formula	case	functional	result
polar o-phase of ZrO$_2$ (space group Pca2_1) doped with Mo at 6.25% of cation sites and charge-balanced by vacancies on 3.12% of cation sites	stress-free, one quasi-random Zr29Mo2O64 cell	r2SCAN+rVV10	ECN of Mo 5.4; mean bond length at Mo sites 1.913 Å; ECN of Zr 6.6; mean bond length at Zr sites 2.140 Å; ECN of O 3.2; mean bond length at O sites 2.114 Å
Pbcn HfO$_2$ doped with Mo on 12.5% of cation sites, charge-compensated by vacancies on 6.25% of cation sites	stress-free, one quasi-random Hf26Mo4O64 cell	r2SCAN+rVV10	ECN of Mo 4.6; mean bond length at Mo sites 1.853 Å; ECN of Hf 5.7; mean bond length at Hf sites 2.071 Å; ECN of O 2.6; mean bond length at O sites 2.028 Å